Relaxed structures from a DFT study of Hf(cyclo[CCHCHCHCH])Cp(NH)Cl adsorbed on Hf/N-terminated HfN(100)

They can include metastable forms and reference structures, such as a clean host or a free molecule. Learned potentials proposed many of the starting structures, and made any amorphous part.

A slab (C10ClH10Hf61N61), relaxed in rev-vdW-DF2 with the first 60 atoms held:
143
Lattice="13.205 0 0 -6.2141 11.6514 0 0 0 25" pbc="T T F"
N 0.01 0 6
Hf 8.166 0.388 6
N 3.117 0.777 6
Hf 11.273 1.165 6
N 6.224 1.554 6
Hf 1.175 1.942 6
N 9.331 2.33 6
Hf 4.282 2.719 6
N -0.767 3.107 6
Hf 7.389 3.495 6
N 2.34 3.884 6
Hf 10.496 4.272 6
N 5.447 4.661 6
Hf 0.398 5.049 6
N 8.554 5.437 6
Hf 3.505 5.826 6
N -1.544 6.214 6
Hf 6.613 6.603 6
N 1.563 6.991 6
Hf -3.485 7.379 6
N 4.671 7.768 6
Hf -0.378 8.156 6
N 7.778 8.544 6
Hf 2.729 8.933 6
N -2.32 9.321 6
Hf 5.836 9.71 6
N 0.787 10.098 6
Hf -4.262 10.486 6
N 3.894 10.875 6
Hf -1.155 11.263 6
Hf 0.01 0 8.265
N 8.166 0.388 8.265
Hf 3.117 0.777 8.265
N 11.273 1.165 8.265
Hf 6.224 1.554 8.265
N 1.175 1.942 8.265
Hf 9.331 2.33 8.265
N 4.282 2.719 8.265
Hf -0.767 3.107 8.265
N 7.389 3.495 8.265
Hf 2.34 3.884 8.265
N 10.496 4.272 8.265
Hf 5.447 4.661 8.265
N 0.398 5.049 8.265
Hf 8.554 5.437 8.265
N 3.505 5.826 8.265
Hf -1.544 6.214 8.265
N 6.613 6.603 8.265
Hf 1.563 6.991 8.265
N -3.485 7.379 8.265
Hf 4.671 7.768 8.265
N -0.378 8.156 8.265
Hf 7.778 8.544 8.265
N 2.729 8.933 8.265
Hf -2.32 9.321 8.265
N 5.836 9.71 8.265
Hf 0.787 10.098 8.265
N -4.262 10.486 8.265
Hf 3.894 10.875 8.265
N -1.155 11.263 8.265
Hf 8.166 0.388 10.533
Hf 11.271 1.163 10.534
Hf 1.171 1.943 10.524
Hf 4.298 2.741 10.529
Hf 7.373 3.509 10.523
Hf 10.496 4.272 10.537
Hf 0.401 5.055 10.533
Hf 3.529 5.829 10.516
Hf -3.499 7.382 10.525
Hf -0.375 8.155 10.532
Hf 2.738 8.923 10.491
Hf 5.837 9.69 10.525
Hf -4.272 10.471 10.535
Hf -1.155 11.263 10.527
N 3.117 0.782 10.576
N 6.225 1.557 10.572
N 9.323 2.332 10.579
N -0.764 3.107 10.558
N 2.347 3.892 10.573
N 5.448 4.664 10.591
N 8.548 5.438 10.582
N -1.547 6.22 10.575
Hf 6.59 6.602 10.582
N 1.573 6.989 10.601
N 4.665 7.767 10.561
N 7.77 8.536 10.573
N -2.321 9.319 10.566
N 0.79 10.096 10.574
N 3.897 10.868 10.593
N -6.21 11.643 10.569
Hf 0.008 0.009 12.713
Hf 3.115 0.771 12.716
Hf 6.225 1.542 12.714
Hf 9.343 2.323 12.722
Hf -0.769 3.108 12.715
Hf 2.328 3.879 12.71
Hf 8.569 5.434 12.734
N 3.497 5.809 12.732
Hf -1.534 6.209 12.721
N 2.704 8.953 12.661
Hf -2.318 9.323 12.712
Hf 0.793 10.095 12.732
N 4.279 2.714 12.835
N 7.393 3.484 12.802
Hf 1.572 7.019 12.791
N -3.472 7.376 12.813
Hf 4.634 7.798 12.812
N -0.378 8.156 12.85
Hf 7.777 8.556 12.808
N 5.84 9.719 12.79
N -4.258 10.494 12.839
Hf 3.878 10.858 12.767
N 8.164 0.39 12.857
N 11.273 1.16 12.87
N 1.176 1.942 12.855
N 10.495 4.272 12.867
N 0.409 5.054 12.87
N 6.602 6.606 12.946
N -1.159 11.264 12.862
Hf 5.444 4.664 12.987
N 5.463 4.861 15.08
C 4.085 7.919 15.147
H 2.459 6.37 15.335
C 2.716 7.432 15.259
Cl 7.839 8.403 15.403
C 3.964 9.346 15.368
H 4.816 10.026 15.465
C 1.845 8.502 15.563
C 2.618 9.692 15.62
H 5.227 4.062 15.673
Hf 5.895 6.71 15.733
H 0.78 8.419 15.787
H 2.247 10.685 15.882
H 6.697 4.45 17.819
H 4.081 5.13 17.758
C 4.92 5.815 17.848
C 6.295 5.458 17.884
C 4.828 7.229 17.94
H 3.911 7.812 17.932
C 7.053 6.649 17.977
H 8.138 6.719 18
C 6.144 7.745 18.011
H 6.416 8.796 18.053

A slab (C10ClH10Hf61N61), relaxed in rev-vdW-DF2 with the first 60 atoms held:
143
Lattice="13.205 0 0 -6.2141 11.6514 0 0 0 25" pbc="T T F"
N 0.01 0 6
Hf 8.166 0.388 6
N 3.117 0.777 6
Hf 11.273 1.165 6
N 6.224 1.554 6
Hf 1.175 1.942 6
N 9.331 2.33 6
Hf 4.282 2.719 6
N -0.767 3.107 6
Hf 7.389 3.495 6
N 2.34 3.884 6
Hf 10.496 4.272 6
N 5.447 4.661 6
Hf 0.398 5.049 6
N 8.554 5.437 6
Hf 3.505 5.826 6
N -1.544 6.214 6
Hf 6.613 6.603 6
N 1.563 6.991 6
Hf -3.485 7.379 6
N 4.671 7.768 6
Hf -0.378 8.156 6
N 7.778 8.544 6
Hf 2.729 8.933 6
N -2.32 9.321 6
Hf 5.836 9.71 6
N 0.787 10.098 6
Hf -4.262 10.486 6
N 3.894 10.875 6
Hf -1.155 11.263 6
Hf 0.01 0 8.265
N 8.166 0.388 8.265
Hf 3.117 0.777 8.265
N 11.273 1.165 8.265
Hf 6.224 1.554 8.265
N 1.175 1.942 8.265
Hf 9.331 2.33 8.265
N 4.282 2.719 8.265
Hf -0.767 3.107 8.265
N 7.389 3.495 8.265
Hf 2.34 3.884 8.265
N 10.496 4.272 8.265
Hf 5.447 4.661 8.265
N 0.398 5.049 8.265
Hf 8.554 5.437 8.265
N 3.505 5.826 8.265
Hf -1.544 6.214 8.265
N 6.613 6.603 8.265
Hf 1.563 6.991 8.265
N -3.485 7.379 8.265
Hf 4.671 7.768 8.265
N -0.378 8.156 8.265
Hf 7.778 8.544 8.265
N 2.729 8.933 8.265
Hf -2.32 9.321 8.265
N 5.836 9.71 8.265
Hf 0.787 10.098 8.265
N -4.262 10.486 8.265
Hf 3.894 10.875 8.265
N -1.155 11.263 8.265
Hf 8.177 0.405 10.529
Hf 11.267 1.178 10.525
Hf 1.173 1.944 10.538
Hf 4.283 2.721 10.534
Hf 7.409 3.504 10.52
Hf 0.379 5.054 10.521
Hf 3.507 5.826 10.532
Hf 6.626 6.598 10.494
Hf -3.478 7.355 10.513
Hf -0.39 8.13 10.525
Hf 2.731 8.931 10.525
Hf 5.839 9.707 10.531
Hf -4.266 10.482 10.533
Hf -1.159 11.266 10.523
N 0.004 0 10.577
N 3.118 0.775 10.557
N 6.23 1.562 10.567
N 9.334 2.338 10.57
N -0.771 3.113 10.598
N 2.335 3.89 10.581
Hf 10.488 4.288 10.604
N 5.456 4.661 10.598
N 8.552 5.443 10.559
N -1.545 6.212 10.582
N 1.561 6.987 10.57
N 4.675 7.765 10.575
N 7.784 8.536 10.606
N -2.324 9.311 10.572
N 0.783 10.096 10.577
N 3.897 10.877 10.566
Hf 3.116 0.778 12.713
Hf 6.215 1.55 12.708
Hf 2.354 3.877 12.723
N 6.585 6.614 12.667
Hf 1.577 6.994 12.711
N -3.475 7.398 12.721
Hf 4.677 7.764 12.731
Hf -2.322 9.335 12.707
Hf 0.791 10.101 12.713
Hf 3.895 10.871 12.71
Hf -6.195 11.643 12.724
N 8.159 0.375 12.818
N 11.282 1.15 12.812
Hf 9.317 2.318 12.813
Hf -0.752 3.093 12.76
N 7.381 3.484 12.773
Hf 5.457 4.681 12.772
N 0.418 5.051 12.796
Hf 8.513 5.453 12.821
N -0.37 8.166 12.826
Hf 7.761 8.519 12.796
N 1.175 1.943 12.868
N 4.289 2.72 12.871
N 3.506 5.827 12.857
N 2.726 8.936 12.859
N 5.838 9.707 12.852
N -4.261 10.473 12.871
N -1.154 11.262 12.853
N 10.482 4.28 13.021
Hf -1.539 6.227 12.972
N -1.698 6.158 15.04
C 8.214 5.814 15.15
C 8.005 7.25 15.271
H 8.827 7.971 15.341
Cl 9.309 2.23 15.36
C 6.893 5.256 15.372
H 6.691 4.185 15.468
Hf 10.175 4.753 15.603
C 5.962 6.285 15.637
C 6.654 7.523 15.584
H -1.149 6.744 15.67
H 6.235 8.502 15.822
H 4.913 6.148 15.911
H -0.579 5.01 17.608
H 11.298 2.668 17.735
C -1.654 4.89 17.718
H -2.401 7.004 17.738
C 10.854 3.659 17.778
C -2.611 5.938 17.784
H 8.664 3.22 17.948
C 9.465 3.95 17.897
C 9.307 5.356 17.903
H 8.365 5.894 17.965

A slab (C10ClH10Hf61N61), relaxed in rev-vdW-DF2 with the first 60 atoms held:
143
Lattice="13.205 0 0 -6.2141 11.6514 0 0 0 25" pbc="T T F"
N 0.01 0 6
Hf 8.166 0.388 6
N 3.117 0.777 6
Hf 11.273 1.165 6
N 6.224 1.554 6
Hf 1.175 1.942 6
N 9.331 2.33 6
Hf 4.282 2.719 6
N -0.767 3.107 6
Hf 7.389 3.495 6
N 2.34 3.884 6
Hf 10.496 4.272 6
N 5.447 4.661 6
Hf 0.398 5.049 6
N 8.554 5.437 6
Hf 3.505 5.826 6
N -1.544 6.214 6
Hf 6.613 6.603 6
N 1.563 6.991 6
Hf -3.485 7.379 6
N 4.671 7.768 6
Hf -0.378 8.156 6
N 7.778 8.544 6
Hf 2.729 8.933 6
N -2.32 9.321 6
Hf 5.836 9.71 6
N 0.787 10.098 6
Hf -4.262 10.486 6
N 3.894 10.875 6
Hf -1.155 11.263 6
Hf 0.01 0 8.265
N 8.166 0.388 8.265
Hf 3.117 0.777 8.265
N 11.273 1.165 8.265
Hf 6.224 1.554 8.265
N 1.175 1.942 8.265
Hf 9.331 2.33 8.265
N 4.282 2.719 8.265
Hf -0.767 3.107 8.265
N 7.389 3.495 8.265
Hf 2.34 3.884 8.265
N 10.496 4.272 8.265
Hf 5.447 4.661 8.265
N 0.398 5.049 8.265
Hf 8.554 5.437 8.265
N 3.505 5.826 8.265
Hf -1.544 6.214 8.265
N 6.613 6.603 8.265
Hf 1.563 6.991 8.265
N -3.485 7.379 8.265
Hf 4.671 7.768 8.265
N -0.378 8.156 8.265
Hf 7.778 8.544 8.265
N 2.729 8.933 8.265
Hf -2.32 9.321 8.265
N 5.836 9.71 8.265
Hf 0.787 10.098 8.265
N -4.262 10.486 8.265
Hf 3.894 10.875 8.265
N -1.155 11.263 8.265
Hf 8.17 0.381 10.534
Hf 11.27 1.161 10.526
Hf 1.187 1.964 10.531
Hf 4.274 2.74 10.525
Hf 7.379 3.502 10.534
Hf 10.496 4.27 10.528
Hf 0.424 5.053 10.519
Hf 6.596 6.592 10.529
Hf -3.487 7.383 10.526
Hf -0.364 8.155 10.538
Hf 2.727 8.919 10.477
Hf 5.826 9.702 10.532
Hf -4.26 10.485 10.524
Hf -1.153 11.259 10.531
N 0.012 0.003 10.58
N 3.119 0.784 10.573
N 6.222 1.555 10.579
N 9.326 2.327 10.571
N -0.762 3.111 10.566
N 2.338 3.884 10.578
N 5.444 4.658 10.574
N 8.552 5.439 10.564
Hf 3.5 5.806 10.584
N -1.533 6.214 10.583
N 1.571 6.989 10.608
N 4.662 7.761 10.577
N 7.768 8.541 10.571
N -2.315 9.318 10.568
N 0.79 10.096 10.583
N 3.893 10.867 10.582
N 2.725 8.956 12.62
Hf 3.121 0.766 12.714
Hf 6.228 1.541 12.716
Hf 9.337 2.33 12.718
Hf -0.776 3.106 12.709
Hf 8.561 5.439 12.711
Hf -1.55 6.214 12.719
Hf 7.781 8.541 12.714
Hf -2.319 9.326 12.718
Hf -6.209 11.648 12.719
N 8.168 0.394 12.843
N 1.164 1.926 12.828
N 4.291 2.701 12.801
N 7.399 3.488 12.839
Hf 5.474 4.663 12.802
N 0.376 5.063 12.775
N 6.618 6.62 12.823
Hf 1.574 7.019 12.849
Hf 4.656 7.793 12.771
N -0.387 8.151 12.833
N 5.842 9.713 12.832
Hf 0.808 10.083 12.761
Hf 3.879 10.859 12.764
N 11.273 1.159 12.857
Hf 2.323 3.874 12.921
N 10.499 4.274 12.862
N 3.517 5.805 12.949
N -3.486 7.381 12.858
N -4.263 10.485 12.853
N -1.151 11.261 12.868
N 2.186 3.964 15.045
C 2.536 7.619 15.146
C 3.822 8.297 15.196
C 1.575 8.663 15.331
H 4.803 7.816 15.361
H 0.499 8.505 15.442
C 3.623 9.693 15.405
H 1.703 3.196 15.517
Cl 5.567 4.844 15.454
C 2.226 9.918 15.475
H 4.405 10.418 15.65
H 1.75 10.873 15.706
Hf 3.155 5.521 15.757
H 0.802 6.564 17.596
H 1.263 3.913 17.716
C 2.009 4.693 17.829
C 1.764 6.088 17.767
H 3.145 7.839 17.948
C 3.399 4.499 18.017
C 3.001 6.762 17.965
H 3.911 3.541 18.073
C 4.01 5.785 18.11
H 5.071 5.975 18.247

A slab (C10ClH10Hf61N61), relaxed in rev-vdW-DF2 with the first 60 atoms held:
143
Lattice="13.205 0 0 -6.2141 11.6514 0 0 0 25" pbc="T T F"
N 0.01 0 6
Hf 8.166 0.388 6
N 3.117 0.777 6
Hf 11.273 1.165 6
N 6.224 1.554 6
Hf 1.175 1.942 6
N 9.331 2.33 6
Hf 4.282 2.719 6
N -0.767 3.107 6
Hf 7.389 3.495 6
N 2.34 3.884 6
Hf 10.496 4.272 6
N 5.447 4.661 6
Hf 0.398 5.049 6
N 8.554 5.437 6
Hf 3.505 5.826 6
N -1.544 6.214 6
Hf 6.613 6.603 6
N 1.563 6.991 6
Hf -3.485 7.379 6
N 4.671 7.768 6
Hf -0.378 8.156 6
N 7.778 8.544 6
Hf 2.729 8.933 6
N -2.32 9.321 6
Hf 5.836 9.71 6
N 0.787 10.098 6
Hf -4.262 10.486 6
N 3.894 10.875 6
Hf -1.155 11.263 6
Hf 0.01 0 8.265
N 8.166 0.388 8.265
Hf 3.117 0.777 8.265
N 11.273 1.165 8.265
Hf 6.224 1.554 8.265
N 1.175 1.942 8.265
Hf 9.331 2.33 8.265
N 4.282 2.719 8.265
Hf -0.767 3.107 8.265
N 7.389 3.495 8.265
Hf 2.34 3.884 8.265
N 10.496 4.272 8.265
Hf 5.447 4.661 8.265
N 0.398 5.049 8.265
Hf 8.554 5.437 8.265
N 3.505 5.826 8.265
Hf -1.544 6.214 8.265
N 6.613 6.603 8.265
Hf 1.563 6.991 8.265
N -3.485 7.379 8.265
Hf 4.671 7.768 8.265
N -0.378 8.156 8.265
Hf 7.778 8.544 8.265
N 2.729 8.933 8.265
Hf -2.32 9.321 8.265
N 5.836 9.71 8.265
Hf 0.787 10.098 8.265
N -4.262 10.486 8.265
Hf 3.894 10.875 8.265
N -1.155 11.263 8.265
Hf 8.156 0.397 10.527
Hf 11.281 1.158 10.53
Hf 1.199 1.951 10.512
Hf 7.374 3.486 10.526
Hf 10.495 4.279 10.527
Hf 0.419 5.042 10.526
Hf 3.499 5.803 10.521
Hf 6.609 6.597 10.534
Hf -3.486 7.384 10.529
Hf -0.385 8.158 10.53
Hf 2.734 8.934 10.529
Hf 5.842 9.713 10.528
Hf -4.256 10.502 10.497
Hf -1.161 11.283 10.517
N 0.021 0.008 10.605
N 3.114 0.775 10.561
N 6.218 1.552 10.572
N 9.333 2.331 10.563
Hf 4.266 2.709 10.605
N -0.76 3.106 10.574
N 2.339 3.882 10.581
N 5.441 4.654 10.598
N 8.547 5.436 10.572
N -1.538 6.214 10.576
N 1.565 6.99 10.567
N 4.672 7.76 10.577
N 7.781 8.55 10.578
N -2.32 9.332 10.596
N 0.782 10.102 10.57
N 3.894 10.878 10.572
N 1.156 1.954 12.714
Hf 9.334 2.335 12.707
Hf -0.781 3.108 12.706
Hf 8.559 5.439 12.719
Hf -1.547 6.226 12.719
Hf 1.562 7.006 12.707
Hf 4.674 7.776 12.719
Hf 7.782 8.547 12.733
Hf 0.793 10.092 12.709
N -4.272 10.461 12.67
Hf 3.903 10.88 12.719
N 8.186 0.381 12.814
Hf 3.102 0.735 12.829
Hf 6.244 1.539 12.814
N 7.406 3.502 12.813
Hf 5.46 4.671 12.763
N 0.385 5.06 12.828
N 3.503 5.846 12.792
Hf -2.341 9.333 12.771
N 5.841 9.71 12.849
N -1.143 11.255 12.765
Hf -6.176 11.634 12.797
N 11.287 1.167 12.87
N 10.497 4.277 12.858
N 6.609 6.601 12.867
N -3.489 7.382 12.854
N -0.382 8.165 12.871
N 2.734 8.935 12.86
N 4.275 2.702 13.027
Hf 2.319 3.893 12.968
N 2.379 3.726 15.029
C 2.761 0.466 15.16
C 1.323 0.257 15.274
H 0.604 1.08 15.344
Cl 6.345 1.459 15.347
C -2.899 10.793 15.379
H -1.829 10.591 15.479
Hf 3.83 2.434 15.572
C -3.93 9.863 15.64
C -5.167 10.557 15.585
H 1.799 4.273 15.666
H 7.058 10.14 15.824
H -3.796 8.815 15.916
H 3.632 4.935 17.526
H 5.969 3.591 17.634
H 1.63 3.132 17.749
C 4.975 3.157 17.708
C 3.747 3.862 17.659
C 2.695 2.915 17.775
H 5.4 0.969 17.93
C 3.27 1.627 17.91
C 4.676 1.775 17.87
H 2.726 0.691 18.008
